Within B3LYP-D4/C-PCM, first intermediate, In-As oxidation of In(OH)₂(H₂O)-AsH₂ (InAs cluster) by H₂O₂, aq. (no further explicit waters, etchant at 1 mol/L, multistep oxidation; at this point: with the bond whole and no new group other than water on the metal after the oxidant has split) is found to have an In–As distance to the leaving group of 2.621 Å.